matlockite-type SrBrF (P4/nmm); r2SCAN+rVV10; net magnetization 0.00 μB per atom